surface reaction cyclo[C(CC)CCCHCHCH](ads) → cyclo[CCCCHCHCH](ads) + C2(ads) on Ru(10$\bar{1}$5)
functional: harmonic transition-state theory on r2SCAN+rVV10//rev-vdW-DF2
remark: the same calculation in rev-vdW-DF2 missed its lab check on barriers
base-10 logarithm of the forward reaction rate constant in s⁻¹ at 200 °C: -1.4
base-10 logarithm of the forward reaction rate constant in s⁻¹ at 300 °C: 1.2
base-10 logarithm of the forward reaction rate constant in s⁻¹ at 400 °C: 3.1
lg(k$_{rev}$/s⁻¹) at 300 °C, site-normalised, unit coverages: 0.4